Simulation summary

crystal & symmetry & functional & result \\
\hline
Mg3Zn9As8 & I2_12_12_1 & r2SCAN+rVV10 & volumetric mass density 5.04 g cm⁻³; formation energy with respect to competing phases 30 meV atom⁻¹; atomisation energy per atom 2.59 eV/atom \\
NaCl-type ScO & - & r2SCAN & volumetric mass density 4.61 g cm⁻³; formation energy with respect to competing phases 98 meV atom⁻¹; atomisation energy per atom 6.55 eV/atom; total density of states (TDOS) at E_F 0.45 per eV per atom \\